DFT results

- orthorhombic SiSe (space group Imma, #74): r2SCAN+rVV10 mean Bader charge on silicon atoms 1.10 e, mean Bader charge on selenium atoms -1.10 e
- orthorhombic CaAu2Ga4 (space group Pnma, #62): DFT-r2SCAN mean Bader charge on calcium atoms 1.38 e, mean Bader charge on gold atoms -1.24 e, mean Bader charge on gallium atoms 0.28 e
- monoclinic SrMn6O12 (space group C2/m, #12): r2SCAN+U mean Bader charge on strontium atoms 1.72 e, mean Bader charge on manganese atoms 1.96 e, mean Bader charge on oxygen atoms -1.12 e
- monoclinic TlAgBeF4 (space group P2_1/m, #11): DFT-r2SCAN mean Bader charge on thallium atoms 0.89 e, mean Bader charge on silver atoms 0.76 e, mean Bader charge on beryllium atoms 1.78 e, mean Bader charge on fluorine atoms -0.86 e